Formula & Functional & Minimum distance across the interface d$_{min}$ [Å] & Interfacial dipole [eV] \\
\hline
hexagonal Ti$_2$GaC (10$\bar{1}$0)/trigonal Te (10$\bar{1}$0) stack & r2SCAN+rVV10 & 2.51 & -0.32 \\